Computed values

lanthanum pentaphosphide in P21/m
functional: r2SCAN
average volume per atom: 22 A^3/atom